crystal & space group & functional & theoretical maximum bandgap in the neighbourhood of the Fermi energy [eV] & theoretical energy of the lowest unoccupied state relative to the highest occupied state [eV] \\
\hline
Pb4Se3Te & Cmmm & M08-HX & 3.051 & 3.051 \\